DFT results

TM run on Pd2BiO4 (P-1, no. 2), Pd-site Pb (PbPd) (site 3 of 4), 1 of 8 replaced (remark: doubtful: it includes the strain energy of another functional's geometry) finished: energy of substitution = -0.38 eV
GGA-PBEsol run on ordered Nb5Mo0.5W0.5 (C2/m, no. 12) finished: calculated density = 9.784 g/cm3, mean nearest-neighbor separation = 2.794 Å, length of lattice vector a = 13.79 Å, cell length b = 4.577 Å, unit-cell edge length c = 7.951 Å, β (conventional cell) = 125.2 degrees
optB88-vdW run on RuRh3 (Pm-3m), (111) surface, 8.7 Å film (remark: doubtful: it includes the strain energy of another functional's geometry) finished: surface energy γ = 2.38 J/m2
GGA-PBEsol run on Y2CrMoCSi2(010) surface (Cm, no. 8), 7.4 Å thick layer finished: work function φ = 3.86 eV
GGA-PBEsol run on ordered Ba0.5Sr0.5, (001)-oriented film, thickness of about 10 Å, with substitution of the outermost Ba by La finished: mean nearest-neighbor separation = 3.754 Å, vertical distance between the top and bottom atoms = 7.095 Å, nearest-neighbour separation between a substitutional atom and the host film = 3.707 Å
optPBE-vdW run on Ca5GaGe2 (I4/mcm, no. 140), Ge-site Sb (SbGe), 1 of 8 replaced finished: electronic density of states near the Fermi level (within about 0.4 eV) = 0.615 states/eV per atom
PET-OMat-S (machine-learned potential) run on Mo9Pt2Ag (P2/m, no. 10), neutral Pt monovacancy (VPt), relative to the pure elements, supercell of 24 atoms finished: energy of formation = 3.67 eV
HSE06 hybrid DFT run on RbH2OF (Pnma, no. 62) finished: computed max. energy gap near E_F = 7.315 eV, computed E_gap (HOMO-LUMO) = 7.315 eV